{"compound": "triclinic IrY6I10", "space_group": "#2", "method": "r²SCAN+rVV10", "site moments (Ir) [μB]": -0.05}
{"compound": "tetragonal InRh4Sr2Sb3", "space_group": "#115", "method": "r²SCAN", "mean Bader basin volume (Sr) [Å³]": 18.6, "mean Bader basin volume (Rh) [Å³]": 22.6, "mean Bader basin volume (In) [Å³]": 19.9, "mean Bader basin volume (Sb) [Å³]": 24.2}
{"compound": "CsUMoO6", "space_group": "Imma", "method": "r²SCAN+U shifted to the HSE06 gap", "theoretical onset above band gap [eV]": 0.81, "onset of direct absorption at 10 per μm [eV]": 2.22, "direct absorption at 589 nm [per μm]": 7.4, "efficiency of an ideal solar cell 0.5 μm thick by direct absorption [%]": 1.9}
{"compound": "rhombohedral NbBa3NaS6", "space_group": "#167", "method": "r²SCAN+rVV10", "mean electron mass [m_e]": 1.10}
{"compound": "triclinic TlPTeO5", "space_group": "#2", "method": "r²SCAN", "electrons per atom (filled shells, Te 5s)": 1.5, "band centre from the valence band top (filled shells, Te 5s) [eV]": -8.53, "electrons per atom (filled shells, Te 5p)": 1.9, "band centre from the valence band top (filled shells, Te 5p) [eV]": -4.86, "electrons per atom (filled shells, O 2p)": 5.0, "band centre from the valence band top (filled shells, O 2p) [eV]": -3.11}
{"compound": "cubic NiFe3", "space_group": "#223", "method": "r²SCAN", "unscreened plasma energy of free electrons [eV]": 5.91, "plasmonic quality −ε1/ε2 at 633 nm": 0.30, "sunlight absorbed by an opaque piece [%]": 35, "daylight through a 10 nm film [%]": 18, "mean interband ε2 from 800 to 2500 nm": 26}
{"compound": "triclinic UPbTl2Br8", "space_group": "#2", "method": "HSE", "theoretical band gap [eV]": 2.66}
{"compound": "orthorhombic AgK4At3", "space_group": "#65", "method": "HSE", "theoretical band gap [eV]": 2.23}
{"compound": "orthorhombic Ir2NiW", "space_group": "#47", "method": "r²SCAN", "sizes of spin moments (with spin-orbit coupling, Ni) [μB]": 0.17, "net spin moment (with spin-orbit coupling) [μB per formula unit]": 0.20}
{"compound": "tetragonal Cu4RbS3", "space_group": "#123", "method": "r²SCAN", "states at the Fermi level per eV per atom of its element (Cu 3d)": 0.44, "states at the Fermi level per eV per atom of its element (S 3p)": 0.59}
{"compound": "monoclinic BaGe2F6", "space_group": "#15", "method": "r²SCAN", "hole mass (at 9° from the normal to the bc plane) [m_e]": 2.0, "hole mass (along b) [m_e]": 4.0, "hole mass (at 9° from c) [m_e]": 9.5}
{"compound": "orthorhombic SnNiCuO4", "space_group": "#74", "method": "r²SCAN+U", "volume [Å³/atom]": 11.2}
{"compound": "La6FeIn2", "space_group": "I4/mmm", "method": "r²SCAN", "unscreened plasma energy of free electrons [eV]": 2.58, "least unscreened plasma energy over polarisations [eV]": 2.10, "lowest plasmon [eV]": 10.76, "sunlight absorbed by an opaque piece [%]": 42, "daylight through a 10 nm film [%]": 20, "width of hyperbolic range [eV]": 0.00}
{"compound": "monoclinic Bi2CaO5", "space_group": "#15", "method": "r²SCAN", "electron density of states mass [m_e]": 2.2, "effective density of conduction states at 300 K [per cm³]": 8e+19, "distance to the next conduction band [eV]": 0.05, "hole mass [m_e]": 2.4, "hole density of states mass [m_e]": 2.7, "effective density of valence states at 300 K [per cm³]": 1.1e+20}
{"compound": "monoclinic MoBaF5", "space_group": "#15", "method": "r²SCAN+U", "hole mass (along a) [m_e]": 44}
{"compound": "monoclinic Au2AgFrS2", "space_group": "#12", "method": "r²SCAN+rVV10", "energy of formation [eV/atom]": -0.51}